Ga₂AlAs₃ in Imm2, iron substituting for gallium (FeGa), substitution level 1/10; r2SCAN meta-GGA (remark: doubtful: it includes the strain energy of another functional's geometry); substitution energy: 1.64 eV
ThBaBr₆ in Pmma, yttrium substituting for thorium (YTh), substitution level 1/4; rVV10; substitution energy: 1.89 eV
Sn₃N₄ in P31c, sulfur substituting for nitrogen (SN) (site 4 of 4), substitution level 1/16; PBEsol+D3 (remark: doubtful: it includes the strain energy of another functional's geometry); substitution energy: -0.32 eV
Ga₆AsN₅ in P31m, germanium substituting for gallium (GeGa) (site 2 of 3), substitution level 1/18; DFT (PBEsol) (remark: doubtful: it includes the strain energy of another functional's geometry); substitution energy: 1.99 eV
BeO in P42/mnm, Ga substituting for Be, 1 in 16; MACE-MPA-0 (machine-learned potential); substitution energy: 4.35 eV
PtTiSe₄ in P-3m1, scandium substituting for titanium (ScTi), substitution level 1/4; PBE+D3(BJ); substitution energy: -1.06 eV
CdO in F-43m, Ag substituting for Cd, 1 in 16; PET-OMat-S (machine-learned potential); substitution energy: 2.84 eV
PtS-type PtO, copper substituting for platinum (CuPt), substitution level 1/16; DFT (PBEsol) (remark: doubtful: it includes the strain energy of another functional's geometry); substitution energy: -1.41 eV
MoTiS₃Se in P3m1, bismuth substituting for titanium (BiTi), substitution level 1/4; PBE+D3(BJ); substitution energy: 4.74 eV
ordered In₀.₅Ga₀.₂₅Al₀.₂₅Sb in P3m1, zinc substituting for indium (ZnIn) (site 1 of 2), (0001) biaxial strain ε∥ = -2.4% (ordered-cell indexing), 1 of 8 sublattice sites; PET-OMAD-S (machine-learned potential); substitution energy: 0.11 eV
NbTaO₅ in P1, vanadium substituting for tantalum (site 3 of 3), substitution level 1/6; r²SCAN+D3(BJ)-ATM (remark: doubtful: it includes the strain energy of another functional's geometry); substitution energy: 1.91 eV
Al₆O in R-3m, nitrogen substituting for oxygen (NO), substitution level 1/4; SCAN (remark: doubtful: it includes the strain energy of another functional's geometry); substitution energy: 3.52 eV
NiCuS₂ in P3m1, manganese substituting for nickel (MnNi) (site 3 of 3), substitution level 1/9; PET-OMat-S (machine-learned potential); substitution energy: -0.36 eV
ordered Zr₀.₅Ti₀.₅N in P4/mmm, lead substituting for titanium (PbTi), substitution level 1/8; DFT (PBEsol); substitution energy: 6.77 eV
monoclinic HfO2 in P21/c, Bi substituting for Hf, 1 in 8; DFT (PBE) (remark: doubtful); substitution energy: 8.31 eV
ordered Cd₀.₅Zn₀.₅O in P-4m2, magnesium substituting for zinc (MgZn), substitution level 1/8; r2SCAN meta-GGA; substitution energy: -2.47 eV